Q: What does TASK on r2SCAN geometries give for 4H-SiC (P63mc) with Sb on 6.25% of the C sites (3.0×10²¹ cm⁻³) (periodic array of neutral dopants, site beside 4 Si (hexagonal), at the undoped r2SCAN lattice, site symmetry 3m, no spin-orbit coupling) (remark: not checked against measurements; another form is close in energy, and other methods may prefer it; the valence band edge is ill-defined)?
A: The computed mean energy of the third-lowest minority-spin impurity band in the gap (above the valence band edge) is 2.20 eV, the computed bottom of the third-lowest minority-spin impurity band in the gap (above the valence band edge) is 1.73 eV, the computed top of the third-lowest minority-spin impurity band in the gap (above the valence band edge) is 2.69 eV, the filling of the third-lowest minority-spin impurity band in the gap is 19 %, the share on Sb of the third-lowest minority-spin impurity band in the gap is 20 % and the share on Sb's neighbors of the third-lowest minority-spin impurity band in the gap is 28 %.